With HSE, we obtain for C_Zn in wurtzite zinc oxide (No. 186) a shortest C–O bond length, q = +2 of 1.30 angstrom and an off-center distance of the C dopant, charge state +2 of 0.61 angstrom.